{"formula": "hydroxylated monoclinic ZrO2(-111), with 4.5 bridging OH per nm², carrying the product of Ru(dmbd)(CO)3 → Ru(dmbd)(CO)2* + CO", "case": "H2 adsorbed, surface cell area 1.33 nm², p = 10 Pa", "xc": "transition-state theory on HSE06-D3(BJ)//r²SCAN+rVV10", "remark": "not checked against measurements", "log10 θeq of the intact molecule at 250 °C, neglecting reactions": -7.7}
{"formula": "AlN(0001), with NH2 on three in four of the top Al atoms and NH3 on the rest, carrying the product of Ru(chd)(CO)3 → Ru(chd)(CO)2* + CO", "case": "H2 adsorbed, surface cell area 1.00 nm², p = 10 Pa", "xc": "transition-state theory on HSE06-D3(BJ)//r²SCAN+rVV10", "remark": "not checked against measurements; the polar slab has an unscreened field", "log10 θeq of the intact molecule at 250 °C, neglecting reactions": -8.8}
{"formula": "a-HfO2 with a surface OH coverage of 6.7 per nm²", "case": "H2O adsorbed on a full inhibitor layer of trimethoxy(phenyl)silane (bound by SiPh(OMe)3 + H* → SiC8H11O2* + CH4O; 2.5 per nm²), surface cell area 1.19 nm², p = 10 Pa", "xc": "transition-state theory on rev-vdW-DF2//r²SCAN+rVV10", "remark": "r2SCAN+rVV10 missed its lab check on layers' densities and losses; one patch of a glass that a learned potential made", "log10 θeq of the intact molecule at 250 °C, neglecting reactions": -7.2}
{"formula": "GaN(0001) with 0.75 ML OH + 0.25 ML H2O on the surface Ga atoms", "case": "Mo(CO)6 adsorbed, surface cell area 1.05 nm², p = 10 Pa", "xc": "transition-state theory on optB88-vdW//r²SCAN+rVV10", "remark": "not checked against measurements; the polar slab has an unscreened field; the slab has a lower form", "log10 θeq of the intact molecule at 250 °C, neglecting reactions": -8.6}
{"formula": "Si0.5Ge0.5(100)-(2×1), with one Cl on each dimer atom", "case": "GeCl4 adsorbed, 1.22 nm² cell, gas at 10 Pa", "xc": "transition-state theory on ωB97M-V//r²SCAN+rVV10", "remark": "not checked against measurements; one random arrangement of the alloy", "log10 θeq of the intact molecule at 250 °C, neglecting reactions": -9.4}
{"formula": "model Ru native oxide: disordered RuO2 overlayer on Ru(0001), 3.8 OH per nm²", "case": "tris(acetylacetonato)ruthenium adsorbed, surface cell area 1.57 nm², p = 10 Pa", "xc": "transition-state theory on optB88-vdW//r²SCAN+rVV10", "remark": "not checked against measurements; its electronic state is in doubt; one patch of a glass that a learned potential made", "log10 θeq of the intact molecule at 250 °C, neglecting reactions": -1.0}
{"formula": "clean (0001) surface of ruthenium", "case": "tricarbonyl(trimethylenemethane)ruthenium adsorbed on a full inhibitor layer of butylamine (bound by BuNH2 → C4H10N* + ½ H2; 2.5 per nm²), surface cell area 1.57 nm², p = 10 Pa", "xc": "transition-state theory on optB88-vdW//r²SCAN+rVV10", "remark": "not checked against measurements; it binds more strongly between the inhibitors; with estimated vibrations", "log10 θeq of the intact molecule at 250 °C, neglecting reactions": -6.7}
{"formula": "clean (110) surface of tungsten", "case": "tricarbonyl(cycloheptatriene)molybdenum adsorbed on a full inhibitor layer of ethanol (bound by EtOH → C2H5O* + ½ H2; 6.7 per nm²), surface cell area 1.48 nm², p = 10 Pa", "xc": "transition-state theory on r²SCAN+rVV10", "remark": "not checked against measurements; with estimated vibrations", "log10 θeq of the intact molecule at 250 °C, neglecting reactions": -8.9}
{"formula": "clean (111) surface of copper", "case": "isopropoxodimethylaluminium adsorbed on a full inhibitor layer of acetylacetone (enol) (bound by Hacac → C5H7O2* + ½ H2; 2.7 per nm²), surface cell area 1.48 nm², p = 10 Pa", "xc": "transition-state theory on rev-vdW-DF2//r²SCAN+rVV10", "remark": "not checked against measurements; the inhibitors move aside, over an unknown barrier; with estimated vibrations", "log10 θeq of the intact molecule at 250 °C, neglecting reactions": -3.7}
{"formula": "bare CoSi2(111), ending in a Si-Co-Si trilayer", "case": "MoCl5 adsorbed on a full inhibitor layer of butanethiol (bound by BuSH → C4H9S* + H*; 3.6 per nm²), less one molecule per cell,, 1.10 nm² cell, gas at 10 Pa", "xc": "transition-state theory on optB88-vdW//r²SCAN+rVV10", "remark": "not checked against measurements; with estimated vibrations", "log10 θeq of the intact molecule at 400 °C, neglecting reactions": -0.1}
{"formula": "bare TiN(100) surface", "case": "tricarbonyl(cycloheptatriene)molybdenum adsorbed on a full inhibitor layer of 3-hexyne (bound by hexyne → C6H9* + ½ H2; 2.8 per nm²), surface cell area 1.78 nm², p = 10 Pa", "xc": "transition-state theory on optB88-vdW//r²SCAN+rVV10", "remark": "not checked against measurements; with estimated vibrations", "log10 θeq of the intact molecule at 250 °C, neglecting reactions": -7.3}
{"formula": "a-SiO2 with a surface OH coverage of 4.1 per nm²", "case": "bis(N,N'-diisopropylacetamidinato)cobalt adsorbed on a full inhibitor layer of (dimethylamino)trimethylsilane (bound by SiMe3(NMe2) + H* → SiC3H9* + C2H7N; 2.8 per nm²), less one molecule per cell,, surface cell area 1.45 nm², p = 10 Pa", "xc": "transition-state theory on optB88-vdW//r²SCAN+rVV10", "remark": "not checked against measurements; one patch of a glass that a learned potential made; the slab has a lower form; with estimated vibrations", "log10 θeq of the intact molecule at 250 °C, neglecting reactions": -5.3}
{"formula": "bare C54-TiSi2(001) slab", "case": "(2,4-dimethylpentadienyl)(ethylcyclopentadienyl)ruthenium adsorbed, surface cell area 1.57 nm², p = 10 Pa", "xc": "transition-state theory on rev-vdW-DF2//r²SCAN+rVV10", "remark": "not checked against measurements; its electronic state is in doubt; the adsorbed molecule has a nearly broken bond; the slab has a lower form", "log10 θeq of the intact molecule at 250 °C, neglecting reactions": 0.0}
{"formula": "bare cubic TaN(100), distorted", "case": "MoO2Cl2 adsorbed on a full inhibitor layer of aniline (bound by aniline → C6H6N* + ½ H2; 3.9 per nm²), 1.54 nm² cell, gas at 10 Pa", "xc": "transition-state theory on rev-vdW-DF2//r²SCAN+rVV10", "remark": "not checked against measurements; its electronic state is in doubt; the adsorbed precursor is ionized, so this holds only at about one per cell; the ideal slab's distortion is peculiar to this cell; with estimated vibrations", "log10 θeq of the intact molecule at 400 °C, neglecting reactions": -4.9}
{"formula": "Si(110), with one H on each top Si atom", "case": "tricarbonyl(2,3-dimethylbutadiene)ruthenium adsorbed, 1.25 nm² cell, gas at 10 Pa", "xc": "transition-state theory on ωB97M-V//r²SCAN+rVV10", "remark": "not checked against measurements", "log10 θeq of the intact molecule at 250 °C, neglecting reactions": -9.4}
{"formula": "hydroxylated rutile SnO2(110), with 4.7 terminal OH and 4.7 bridging OH per nm²", "case": "tetrakis(dimethylamido)hafnium adsorbed on a full inhibitor layer of (dimethylamino)trimethylsilane (bound by SiMe3(NMe2) + H* → SiC3H9* + C2H7N; 2.3 per nm²), surface cell area 1.29 nm², p = 10 Pa", "xc": "transition-state theory on rev-vdW-DF2//r²SCAN+rVV10", "remark": "not checked against measurements; sensitive to the slab's thickness; with estimated vibrations", "log10 θeq of the intact molecule at 250 °C, neglecting reactions": -10.7}
{"formula": "amorphous Si3N4 with 4.3 NH2 and 4.3 NH per 100 Å² of surface", "case": "bis(ethylcyclopentadienyl)ruthenium adsorbed on a full inhibitor layer of octylphosphonic acid (bound by OctPO3H2 + NH2* → PC8H18O3* + NH3; 4.3 per nm²), surface cell area 1.16 nm², p = 10 Pa", "xc": "transition-state theory on r²SCAN+rVV10", "remark": "not checked against measurements; one patch of a glass that a learned potential made; the slab has a lower form; with estimated vibrations", "log10 θeq of the intact molecule at 250 °C, neglecting reactions": -9.3}
{"formula": "a-Ta2O5 (4.7 OH nm⁻²) bearing O-Ru(dmpd)* from O-H* + Ru(dmpd)2 → O-Ru(dmpd)* + Hdmpd", "case": "H2 adsorbed, surface cell area 1.27 nm², p = 10 Pa", "xc": "transition-state theory on ωB97M-V//r²SCAN+rVV10", "remark": "not checked against measurements; one patch of a glass that a learned potential made; the precursor's own reaction is doubtful; the reference surface relaxed to a lower form; the slab has a lower form", "log10 θeq of the intact molecule at 250 °C, neglecting reactions": -6.7}
{"formula": "a-Al2O3 with a surface OH coverage of 7.2 per nm²", "case": "MoO2Cl2 adsorbed on a full inhibitor layer of butylsilane (bound by SiH3(nBu) + H* → SiC4H11* + H2; 2.7 per nm²), less one molecule per cell,, surface cell area 1.11 nm², p = 10 Pa", "xc": "transition-state theory on r²SCAN+rVV10", "remark": "not checked against measurements; one patch of a glass that a learned potential made; the slab has a lower form; with estimated vibrations", "log10 θeq of the intact molecule at 400 °C, neglecting reactions": -8.1}
{"formula": "4H-SiC(0001), with one H on each top Si atom", "case": "(cyclopentadienyl)tris(dimethylamido)hafnium adsorbed, 0.98 nm² cell, gas at 10 Pa", "xc": "transition-state theory on HSE06-D3(BJ)//r²SCAN+rVV10", "remark": "not checked against measurements; on the hexagonally stacked one of this polytype's two terraces", "log10 θeq of the intact molecule at 250 °C, neglecting reactions": -7.9}
{"formula": "clean (0001) surface of cobalt", "case": "bis(acetylacetonato)dicarbonylruthenium adsorbed, surface cell area 1.47 nm², p = 10 Pa", "xc": "transition-state theory on optB88-vdW//r²SCAN+rVV10", "remark": "not checked against measurements; crowded by its periodic images; the adsorbed molecule has a nearly broken bond", "log10 θeq of the intact molecule at 250 °C, neglecting reactions": -0.5}
{"formula": "bare Ir(111)", "case": "tricarbonyl(trimethylenemethane)ruthenium adsorbed on a full inhibitor layer of (dimethylamino)trimethylsilane (bound by SiMe3(NMe2) → SiC5H14N* + ½ H2; 1.9 per nm²), 1.59 nm² cell, gas at 10 Pa", "xc": "transition-state theory on r²SCAN+rVV10", "remark": "not checked against measurements; it binds more strongly between the inhibitors; rates may be too high at low temperature; with estimated vibrations", "log10 θeq of the intact molecule at 250 °C, neglecting reactions": -7.9}
{"formula": "bare Pt(111)", "case": "tetrakis(dimethylamido)hafnium adsorbed on a full inhibitor layer of butanal (bound by butanal → C4H7O* + ½ H2; 5.4 per nm²), less one molecule per cell,, 1.67 nm² cell, gas at 10 Pa", "xc": "transition-state theory on optB88-vdW//r²SCAN+rVV10", "remark": "not checked against measurements; the reference layer relaxed to a lower form; with estimated vibrations", "log10 θeq of the intact molecule at 250 °C, neglecting reactions": -7.1}
{"formula": "bare NiAl(110) surface", "case": "MoO2Cl2 adsorbed on a full inhibitor layer of aniline (bound by aniline → C6H6N* + ½ H2; 4.3 per nm²), less one molecule per cell,, surface cell area 0.92 nm², p = 10 Pa", "xc": "transition-state theory on optB88-vdW//r²SCAN+rVV10", "remark": "not checked against measurements; with estimated vibrations", "log10 θeq of the intact molecule at 400 °C, neglecting reactions": 0.0}